First-principles data

amorphous SiO2 with 4.1 OH per nm², C atom (bonded to 2 H, C and Al; one of 3 alike) of intact adsorbed AlEt3, coverage 0.69 per nm² / r2SCAN ΔSCF on r2SCAN+rVV10 geometries (remark: its lab check passed, but had no case like this; one small patch, and a learned potential made the glass; the surface is metastable, as it has a lower form; at best metastable, as a reacted form is lower) / C 1s core-level binding energy (CLBE, from the surface's pre-adsorption vacuum level, aligned to one measured peak) 288.39 eV
isolated nickel adatom on an unsupported 2H-MoSe2 monolayer / r2SCAN+rVV10 (remark: such values missed their lab check) / ε(+/0) − Ev -0.04 eV / Ec − ε(+/0) 1.61 eV / charge-state transition energy E(+1/0) on the absolute vacuum scale -5.62 eV
wurtzite GaN in P63mc, vacancy of Ga next to a vacancy of N, charge -2 / DFT (r2SCAN) (remark: the vacancy's electrons may be shared out unevenly) / mean Bader charge per atom for 3 Ga atoms lying 2.3 Å from the defect center 1.21 e / mean Bader charge per atom for 3 N atoms lying 2.6 Å from the defect center -1.58 e / mean Bader charge per atom for 6 Ga atoms lying 3.3 Å from the defect center 1.61 e / mean Bader charge per atom for 2 N atoms lying 3.3 Å from the defect center -1.60 e / mean Bader charge per atom for 3 Ga atoms lying 3.9 Å from the defect center 1.61 e
a Si dangling bond (backed by three O) near the interface of SiO2 on Si(001) (model 3), 3.6 Å into the amorphous SiO2 from interface 2, total charge 0, reaction: Si• + NH3 → Si-NH2 + H / LC-ωPBE (remark: one path at one site in one model; the bonds that change differ from those named; the products have a lower arrangement; not checked against measurements) / activation energy of the reverse reaction 0.58 eV
NiSi2 in Fm-3m, free-standing 2.18 nm thick (111) film, 21 atomic layers, both faces Si-terminated and cut 0.78 Å above the next Ni layer, 300 K, current along [10-1] / PBEsol on rescaled r2SCAN geometries (remark: not checked against measurements) / ballistic conductance per unit width for a Fermi level shift of -0.2 eV 12.5 G₀/nm / ballistic conductance per unit width for a Fermi level shift of -0.1 eV 13.0 G₀/nm / ballistic conductance per unit width for a Fermi level shift of +0.1 eV 15.5 G₀/nm / ballistic conductance per unit width for a Fermi level shift of +0.2 eV 16.9 G₀/nm
Pca2_1 ZrO2:Ce (12.5% of cation sites) with the dopants placed in successive adjacent cation planes perpendicular to the polar phase's c axis, mechanically free, Zr28Ce4O64 cell, monodomain, long axis as 1, polarization as 3, sign of P taken from the fluorite reference / DFT (PBEsol) (remark: not checked against measurements) / piezo coefficient d33 -3.0 pm/V / piezo coefficient d31 -0.8 pm/V / piezo coefficient d32 -3.8 pm/V / piezo coefficient d15 -1.5 pm/V / piezo coefficient d24 9.9 pm/V / d33,f with in-plane substrate clamping, along c -4.62 pm/V
the reaction Pt(CH3)2(cod)(g) + SiH3CH3(g) → PtSi(s) + 11/2 C2H2(g) + 13/2 H2(g), cod: 1,5-cyclooctadiene / RPBE//rev-vdW-DF2 (remark: this method missed its lab check, putting depositions too far uphill) / electronic energy of reaction 12.09 eV / reaction free energy ΔG(T = 200 °C, pi = 1 bar for each gas) 3.74 eV / reaction free energy ΔG(T = 300 °C, pi = 1 bar for each gas) 2.31 eV / reaction free energy ΔG(T = 400 °C, pi = 1 bar for each gas) 0.87 eV
I-loss channel forming RhI2⁻ in DEA to gaseous RhI3 / B2GP-PLYP-D3(BJ)//ωB97X-D3(BJ) (remark: not checked against measurements; includes a large, rough spin-orbit shift; a ground state's spin is unsure) / reaction threshold energy from thermochemistry at 0 K -1.42 eV
amorphous indium-gallium oxide (1:1 In:Ga), O atom (neighbours Ga at 1.82 Å (which has 4 O), In at 2.08 Å (5 O), In at 2.15 Å (6 O)), pristine, quenched model 1, 1 eV broadening, energies calibrated against the measured ZnO peak / LAK with a full core hole on r2SCAN geometries (remark: such values missed their lab check; a learned potential made the glass) / oxygen K-edge XAS onset (0.25 Mb cross-section threshold) 531.91 eV / spectral centroid Ec of the oxygen K-edge absorption in the range 528 to 548 eV 538.69 eV / energy position of peak 1 of 4 in the O K-edge X-ray absorption near-edge structure 533.7 eV / energy of the 2nd of 4 maxima in the oxygen K-edge X-ray absorption spectrum 536.5 eV / E_peak (O K-edge absorption, peak 3 of 4) 541.4 eV / photon energy of the 4th of 4 absorption maxima at the oxygen K edge 545.9 eV
N2O adsorbed on Ni(111) / rev-vdW-DF2 / nearest-neighbour N_ads–Ni_surf distance 1.83 Å / nearest-neighbour O_ads–Ni_surf distance 1.93 Å / N–N bond distance in the adsorbate 1.32 Å / r(N–O) within the adsorbate 1.34 Å
an O vacancy in amorphous In-Ga oxide (In:Ga = 1:2), 180-atom sample no. 6 / HISS + transition-state theory with r2SCAN prefactors (remark: a learned potential made the glass; not checked against measurements; the highest saddle's energy is only estimated; corrected for the glass's own relaxation) / Arrhenius Ea of defect diffusivity D, charge +2, 100–400 °C 1.83 eV / log10 of the frequency factor D0 for diffusion in cm²/s, charge +2, 100–400 °C -0.4
Si3N4/GaN stack with interfaces on the polar GaN faces, N atom (bonded to 2 Si at 1.74 to 1.75 Å and 1 Ga at 1.92 Å; 3.0 Å from the defect's centre; 1.1 Å into the amorphous Si3N4 from the interface at the Ga face (0001) of GaN) at an N vacancy (charge 0; spin moment 1 μB; 1.4 Å into the GaN from the interface at the Ga face (0001) of GaN) in a stack / PBEsol ΔSCF on HSE06 geometries (remark: atoms' shifts narrowly missed their lab check; one small model of the interface) / initial-state N 1s binding energy shift relative to the same atom in the defect-free structure 0.16 eV / screening part of the defect-induced N 1s core-level shift (same atom, with vs. without the defect) -0.22 eV